Calculated properties

Within SevenNet-l3i5 (machine-learned potential), MgCdZnS3 (space group Cmc21) is found to have a bulk modulus of 57 GPa.